{"compound": "reduced-density amorphous InGaZnO₄ (ρ = 5.53 g cm⁻³)", "system": "O atom (bonded to 1 In, 1 Ga and 1 Zn; 2.93 Å from the defect) at an O vacancy holding one H (charge +1; as H on metal; the missing O was bonded to 3 Ga and 1 Zn; nearest metals Ga at 2.1 Å, Zn at 2.2 Å, Ga at 2.4 Å, Ga at 2.5 Å and Ga at 3.1 Å)", "method": "r²SCAN", "remark": "such values missed their lab check; a learned potential made the glass; the structure isn't a minimum in HSE06", "C_Q (e²qQ/h) of ¹⁷O [MHz]": 5.65, "η (EFG)": 0.25}